At the r2SCAN level, ordered PbZr0.5Ti0.5O3 (#99) shows a lattice constant a of 4.012 Å and a lattice constant c of 8.488 Å. At the PBEsol+DMFT level, Co-site Ir in InCoSb (#216) (1 out of 8) shows a largest lasting moment of a d shell in the paramagnet of 0.174 μB and a largest instantaneous moment of a d shell of 1.353 μB. According to r2SCAN, La2Ir4CoAs3 (#115) has a lattice constant a of 4.224 Å and a lattice constant c of 10.24 Å. At the rVV10 level, the neutral Mo vacancy (site 2 of 3) in MoTe2 (molybdenum ditelluride) (#187) (48 atoms per supercell) (remark: doubtful: the k-points may have missed a band edge, or a crossing of bands) shows a calculated gap between filled and empty levels of 0.018 eV. According to r2SCAN, Sn-site Sb (site 1 of 2) in Ba2AuSn3 (#69) (1 out of 12) has a lattice constant a of 9.645 Å, a lattice constant b of 10.15 Å, a lattice constant c of 16.59 Å, a mean distance from the doped site to its 3 nearest neighbours of 2.864 Å and a change in volume per atom of 0.021 %. At the r2SCAN+SOC level, Cd2HgS2Se (Cmc21) shows a calculated band gap of 0.79 eV. At the r2SCAN level, TiTaPt2Al4 (Pmm2) shows a density of states within about 0.4 eV of the Fermi level of 0.590 states/eV per atom. At the LDA level, a neutral Se vacancy (site 1 of 5) in In7GaTe3Se5 (P3m1) (48-atom cell, from the pure elements) (remark: doubtful: it includes the strain energy of another functional's geometry) shows a formation energy of 2.63 eV. At the r2SCAN+SOC level, a (001) slab of TaGe (#198) (12.7 Å thick) shows a calculated band gap of 0.00 eV. According to PBEsol, a neutral Ti-on-Pt antisite in TiPt (P4/mmm) (32-atom cell) has a density of states within about 0.4 eV of the Fermi level of 1.006 states/eV per atom. According to r2SCAN, a (110) slab of Cs2OsCl6 (caesium hexachloroosmate) (#225) (10.8 Å thick) has an ionization potential of 5.40 eV. At the HSE06 level, a neutral Sb-on-Sc antisite defect (next to 3 S and 3 Sb) in Sc4SbS3 (#194) (supercell size: 48 atoms, reference: pure elements) (remark: doubtful: it includes the strain energy of another functional's geometry) shows a formation energy of 3.09 eV.